Calculated properties

At the r²SCAN level, Cu23BeAl8 [Fm-3m] shows a volume of 12.0 Å³/atom. At the r²SCAN+U level, Ni2InGaO5 [C2/m] shows a formation energy of -1.66 eV/atom. According to r²SCAN, Y2TaO5 [Immm] has a density of 6.74 g/cm³, an energy above competing phases of 195 meV/atom, a cohesive energy of 7.20 eV/atom and a states at Fermi level of 0.24 per eV per atom. According to GGA-PBEsol, the (110) surface of V9InSn2 [Cmcm] has a work function of 4.47 eV. According to r²SCAN+U, Ca3MgFe4(CO3)10 [P1] has a calculated band gap of 2.28 eV. At the r²SCAN level, TiIr3O8 [Immm] shows a net magnetic moment of 0.00 μB/atom. At the r²SCAN level, BaZrNbSe5 [P-1] (remark: the magnetic order is undecided) shows a largest atomic moment of 0.07 μB, a magnetisation of 0.00 T, a size of the spin polarisation at Fermi level of 44 % and a lead of parallel spins over the best other order of 1 meV per magnetic atom. According to r²SCAN+U, MgV3O7 [Pnma] (remark: the magnetic order is undecided) has a net magnetic moment of 0.00 μB/atom. According to r²SCAN+U, Nd2CoMnO6 [P2_1/c] has an energy above competing phases of -63 meV/atom. According to r²SCAN+rVV10, Cd4AlPTe4 [P3] has a volume of 31.4 Å³/atom. According to r²SCAN, C40 NbGe2(11-20) surface has a surface energy of 1.62 J/m2. According to r²SCAN, Ge2ON2 [Cc] has a net magnetic moment of 0.00 μB/atom.